Mo₂WS₂Se₄ (Cm, No. 8), under uniaxial strain of +2.4% in the [010] direction by optB88-vdW => energy relative to the unstrained structure 5.851 meV per atom, uniaxial tensile stress (negative in compression) 3.742 GPa
AlZnPdRh (P4mm, No. 99), uniaxial [110] strain of +3%, laterally clamped by PET-MAD-S 1.6 (machine-learned potential) => energy relative to the unstrained structure 9.902 meV per atom, uniaxial tensile stress (negative in compression) 7.532 GPa
AlCuMg₂Se₄ (I4̄2m, No. 121), biaxially strained by -3% in the (100) plane by AM05 => energy relative to the unstrained structure 8.343 meV per atom, average in-plane stress (tensile positive) -1.881 GPa
WCaBa₂O₆ (C2/m, No. 12), under uniaxial strain of +1% in the [001] direction by DFT (PBEsol) => energy relative to the unstrained structure 0.730 meV per atom, uniaxial tensile stress (negative in compression) 1.601 GPa
SnGe3SeTe3 (Pm), -1% biaxial strain in the (001) plane by r2SCAN+rVV10+SOC => energy relative to the unstrained structure 1.366 meV per atom, average in-plane stress (tensile positive) -0.789 GPa
KClF6 (R-3), +1.5% uniaxial strain along [11-20] by DFT (r2SCAN) => energy relative to the unstrained structure 0.271 meV per atom, uniaxial tensile stress (negative in compression) 0.391 GPa
B3 BeSe, shear strain of +1.12% between the [001] and [110] directions by GFN1-xTB (tight binding) => energy relative to the unstrained structure 0.580 meV per atom, shear stress τ 0.983 GPa
MgZnPb2As4 (I-4), +2.4% uniaxial strain along [100], other dimensions held by DFT (r2SCAN) => energy relative to the unstrained structure 3.406 meV per atom, uniaxial tensile stress (negative in compression) 1.620 GPa
YSc3In2N6 (P3m1), +1.5% biaxial strain in the (10-10) plane by DFT (r2SCAN) => energy relative to the unstrained structure 7.022 meV per atom, average in-plane stress (tensile positive) 5.913 GPa
CsPb2F5 (I4/mmm), +1.6% uniaxial strain along [100] by DFT (r2SCAN) => energy relative to the unstrained structure 1.131 meV per atom, uniaxial tensile stress (negative in compression) 1.177 GPa
ordered Si₀.₇₅Ge₀.₂₅TeI (P1, No. 1), biaxially strained by -0.75% in the (010) plane by r2SCAN+D3(BJ) => energy relative to the unstrained structure 0.358 meV per atom, average in-plane stress (tensile positive) -0.207 GPa
zinc-blende GaN (F-43m), -1.2% biaxial strain in the (110) plane by PBEsol+D3(BJ) => energy relative to the unstrained structure 4.216 meV per atom, average in-plane stress (tensile positive) -5.081 GPa
IrNaCs₂Cl₆ (Fm3̄m, No. 225), under uniaxial strain of -0.8% in the [110] direction by DFT (PBEsol) => energy relative to the unstrained structure 0.170 meV per atom, uniaxial tensile stress (negative in compression) -0.257 GPa
GaCdInF₆ (P312, No. 149), biaxially strained by +3.6% in the (0001) plane by DFT (r2SCAN) => energy relative to the unstrained structure 12.02 meV per atom, average in-plane stress (tensile positive) 3.245 GPa
rutile SnO2 (P42/mnm), +1.5% biaxial strain in the (100) plane, other dimensions held by DFT (PBEsol) => energy relative to the unstrained structure 7.027 meV per atom, average in-plane stress (tensile positive) 6.411 GPa
TiSe₃ (P2₁/m, No. 11), shear strain of +3.6% between the [010] and [100] directions by r2SCAN+D3(BJ) => energy relative to the unstrained structure 2.359 meV per atom, shear stress τ 0.962 GPa
hexagonal delafossite CuYO₂, under uniaxial strain of -1.6% in the [0001] direction by PBEsol+U => energy relative to the unstrained structure 2.739 meV per atom, uniaxial tensile stress (negative in compression) -3.471 GPa
Sc₂SiGeO₇ (Cm, No. 8), biaxially strained by -1.5% in the (001) plane by DFT (PBEsol) => energy relative to the unstrained structure 3.083 meV per atom, average in-plane stress (tensile positive) -2.808 GPa
1T-HfSe2 (P-3m1), +1.6% uniaxial strain along [1-100], other dimensions held by rev-vdW-DF2 => energy relative to the unstrained structure 2.467 meV per atom, uniaxial tensile stress (negative in compression) 1.968 GPa
hafnon (HfSiO₄), under uniaxial strain of +1.5% in the [001] direction by SevenNet-l3i5 (machine-learned potential) => energy relative to the unstrained structure 2.689 meV per atom, uniaxial tensile stress (negative in compression) 5.202 GPa
NiMg₂N₂ (C2/m, No. 12), biaxially strained by -1.5% in the (001) plane by PET-MAD-S 1.6 (machine-learned potential) => energy relative to the unstrained structure 4.359 meV per atom, average in-plane stress (tensile positive) -4.038 GPa
AgTi₃ (Pm3̄n, No. 223), biaxially strained by -1% in the (001) plane by EAM (force field) => energy relative to the unstrained structure 2.515 meV per atom, average in-plane stress (tensile positive) -2.235 GPa
BeZn3Se4 (Pm), +2.4% biaxial strain in the (010) plane by DFT (r2SCAN) => energy relative to the unstrained structure 10.07 meV per atom, average in-plane stress (tensile positive) 3.100 GPa
zincblende MgSe, +2.4% biaxial strain in (111), no Poisson relaxation by PET-OMAD-S (machine-learned potential) => energy relative to the unstrained structure 9.134 meV per atom, average in-plane stress (tensile positive) 2.261 GPa